crystal	case	method	transition-state C–H bond length for the bond being broken [Å]	H–O distance in the transition state, forming bond [Å]	magnitude of the imaginary vibrational wavenumber at the saddle point, slab kept rigid [1/cm]	net Bader charge of the adsorbate at the transition state [e]	ΔE$_{ZPE}$‡ for the forward reaction [eV]
reaction Ir(EtCp)(cod)* + O* → Ir(cyclo[CCH2CH2CHCHCH2CH2CH])(EtCp)* + OH* on Ir(100)	cod: 1,5-cyclooctadiene	rev-vdW-DF2	2.07	1.01	50	-0.17	-0.09